Within r2SCAN meta-GGA, He(i) in YZr2N (space group Cmmm) is found to have a change in the cell's net magnetic moment due to a single helium interstitial of 0.00 Bohr magnetons.
Within r2SCAN meta-GGA, interstitial He in Rh3GaAs (space group P4/nmm) is found to have a change in the cell's net magnetic moment due to a single helium interstitial of 0.00 Bohr magnetons.
Interstitial He in Sr2Ta5O9 (space group P4/mmm) was studied in r2SCAN meta-GGA, where its change in the cell's net magnetic moment due to a single helium interstitial equals 0.00 Bohr magnetons.
He(i) in Na2RuO3 (space group C2/c) was studied in r2SCAN meta-GGA, where its change in the cell's net magnetic moment due to a single helium interstitial equals 0.00 Bohr magnetons.
He(i) in titanium(IV) nitride (space group C2/m) was studied in r2SCAN meta-GGA, where its change in the cell's net magnetic moment due to a single helium interstitial equals 0.00 Bohr magnetons.
Interstitial He in alpha-ThC2 (space group C2/c) was studied in r2SCAN meta-GGA, where its change in the cell's net magnetic moment due to a single helium interstitial equals 0.00 Bohr magnetons.
He(i) in Lu2ReSi3 (space group P63/mmc) was studied in r2SCAN meta-GGA, where its change in the cell's net magnetic moment due to a single helium interstitial equals 0.00 Bohr magnetons.